We ran one-shot HSE06 on r2SCAN+rVV10 orbitals and geometries on a free-standing (111) film of 5 cation layers cut from monoclinic (P21/c) ZrO2 (bare) (remark: not checked against measurements; the k-mesh can miss a band edge) and found that its Eea relative to the bulk conduction-band edge (mean of both sides) is 2.62 eV.

When an unsupported (101) nanosheet comprising 8 cationic layers of orthorhombic Pca21-HfO2 (in-plane lattice biaxially strained by +3%, c is the polar axis, negative face decorated with H⁺ and positive face with OH⁻, each at 1 per 39 Å²) is calculated with HSE06 on r2SCAN+rVV10 geometries (remark: not checked against measurements; sensitive to the arrangement of H; the k-mesh can miss a band edge), the electron affinity χ of the positively poled surface, referenced to the bulk conduction band minimum is 2.52 eV and the bulk-based EA of the negatively polarized surface is 0.56 eV.

When a free-standing (112) film of 8 cation layers cut from tetragonal (P42/nmc) Hf0.5Zr0.5O2 (indexed on a 3.6 × 3.6 × 5.2 Å cell, Hf and Zr in alternate planes, with 1 HF taken up on each face per 37 Å² cell) is calculated with HSE06 on r2SCAN+rVV10 geometries (remark: not checked against measurements; it may have no barrier to the lower form; sensitive to the arrangement of H; only metastable; the k-mesh can miss a band edge), the electron affinity Eea of the termination with the higher vacuum energy, using the bulk conduction band edge is 3.59 eV and the χ (bulk CBM, lower-E_vac side) is 3.48 eV.